Crystal; Space group; Case; observed; Method; Remark; Result
K2LiAlH6; #225; +0.8% biaxial strain in the (001) plane; -; PBEsol; -; "frequency of the lowest Γ-point optical mode (negative values denote imaginary frequencies) 149.2 1/cm; direction-averaged optical dielectric constant 3.663; n∞ (orientational average) 1.914; extraordinary minus ordinary refractive index -0.008"
LaOI; #129; -; -; HSE06+BSE; -; n(589 nm) with excitonic effects 2.279
BN; #187; at 1.5 GPa; "BN (hexagonal (α-BN), P63/mmc) at ambient pressure: thermal conductivity 2.9 W/(m K) (along c); BN (hexagonal, P63/mmc) at ambient pressure: thermal conductivity 400 W/(m K) (in the basal plane); BN (zincblende, F-43m) at ambient pressure: thermal conductivity 7.6 W/(cm K) (298 K)"; r²SCAN+rVV10; doubtful: two programs disagree under rev-vdW-DF2; "lattice thermal conductivity (κxx + κyy + κzz)/3 at 300 K 275.5 W/m-K; phonon thermal conductivity perpendicular to the c-axis at 300 K 408.3 W/m-K; κL along the c axis at 300 K 9.883 W/m-K; average κL at 300 K (isotopically pure) 339.9 W/m-K"
LaRu2SiAs; #107; +1% biaxial strain in the (001) plane; -; HSE06; without LO-TO splitting; top zone-centre optical mode 365 1/cm
B1 InN; -; -2.4% biaxial strain in the (110) plane; unstrained InN (P63mc): band gap 0.7 eV (approximate); HSE06; -; calculated electronic band gap 1.23 eV
Sr4N2HI; #166; -; -; PET-OMat-S (machine-learned potential); -; bulk modulus B0 37 GPa
TiMo3; Fm-3m; -; -; PET-OMAD-S (machine-learned potential); -; "isotropic aggregate VP 5.663 km s⁻¹; aggregate shear-wave velocity VS 2.538 km s⁻¹; Debye temperature (elastic) 344.1 K"
Ag2LiSb; P63/mmc; -; -; vdW-DF-cx; -; "electronic density of states near the Fermi level (within about 0.4 eV) 0.121 states/eV per atom; highest phonon frequency at q = 0 for the cell used in the calculation 411.3 1/cm"
Ba2Lu2O5; #46; -; -; r2SCAN; -; atomic volume 17.8 Å³/atom
Ti4WRu3; P4/mmm; on the lattice of Ti4WCo3; -; PBEsol; doubtful; electronic density of states near the Fermi level (within about 0.2 eV) 0.547 states/eV per atom
AgAlGeS4; #82; -; -; PBEsol; -; atomic volume 21.9 Å³/atom
Sr2IrAgC; P4/mmm; -; -; MACE-MPA-0 (machine-learned potential); -; frequency of the lowest Γ-point optical mode (negative values denote imaginary frequencies) 37.22 1/cm
In3GaAlP5; R3m; -; -; PET-MAD-S 1.6 (machine-learned potential); -; "VRH shear modulus G 36.06 GPa; aggregate Young's modulus Y (VRH) 92.26 GPa; C11 123.3 GPa; C12 45.97 GPa; C13 37.08 GPa; C33 140.0 GPa"
YScAu2Ga2; #164; -; -; PET-OMAD-S (machine-learned potential); -; bulk modulus B0 98 GPa
CaSnSeO6; #149; -; -; r2SCAN; -; enthalpy of formation -1.68 eV atom⁻¹
Zn2Ga2S5; #164; -; -; rVV10; -; enthalpy of formation -0.74 eV atom⁻¹